First-principles data

Compound, Symmetry, System, Theory, Remark, Result
cation-codoped polar orthorhombic HfO2 containing Al (6.25% of cation sites) and W (3.12% of cation sites), -, "stress-free, one quasi-random Hf29Al2WO64 cell, uniform polarization reversal with the polar and spacer layers swapping roles", r²SCAN+rVV10, this method missed its lab check; real films switch at far lower fields, "forward intrinsic coercive field (maximum-slope estimate from the switching path) 9.1 MV/cm; intrinsic coercive field from the maximum slope of the switching path, backward 10.4 MV/cm"
hexagonal La2O3, P-3m1, "defect pair of a Si-for-La substitution and an Y-for-La substitution, charge 0, spin 1/2, about Cs symmetry, nucleus: Si with 4 O at 1.64 to 1.68 Å, 1 Y at 3.19 Å and 2 La at 3.24 Å, part of the defect, 3.19 Å from the atom with the most spin", r²SCAN on HSE06 geometries, this charge is never the stable one, Voronoi spin population of the atom 0.004 electrons